DFT results

Compound & Space group & System & Method & Remark & Result \\
\hline
PNO2F6 & C2/m & at 1 GPa & DFT (LDA) & - & average volume per atom 9.6 Å³/atom \\
monoclinic C18H14N2O2Te2 & P21/c & - & HLE17 & - & theoretical VBM–CBM gap 1.82 eV \\
triclinic Cd1 N1 Zn1 Zr4 & P-1 & - & DFT-PBEsol & - & N(E) within ~0.4 eV of EF 0.775 states/eV per atom \\
orthorhombic La1 Mg2 Pt1 & Cmcm & - & BEEF-vdW & - & N(E) within ~0.2 eV of EF 0.576 states/eV per atom \\
trigonal Cu3 In5 Ni2 & P3m1 & - & DFT-r2SCAN & doubtful: it includes the strain energy of another functional's geometry & formation energy from the elements 0.17 eV per atom \\
monoclinic B3 Hf2 Nb2 & C2/m & (001) biaxial strain, ε = +2% & PET-OMAD-S (machine-learned potential) & - & average volume per atom 15.0 Å³/atom \\
ZnHF & Pmn21 & on the lattice of MgHF & LAK & - & mh* (harmonic average over directions) 0.642 m_0; median optical excitation energy 7.189 eV \\
cubic Hg1 Ir7 & Fm-3m & constrained to the Ir7In lattice & PET-OMAD-S (machine-learned potential) & - & longitudinal wave velocity of the polycrystalline aggregate 4.945 km/s; isotropic aggregate VS 2.832 km/s; θD from elastic constants 383.3 K \\